Formula  Symmetry  Method  Calculated lowest direct bandgap [eV]
BaSc2Si2  #99  GW (G0W0@PBE)  1.333
AlAsBN  #160  RPBE  0.560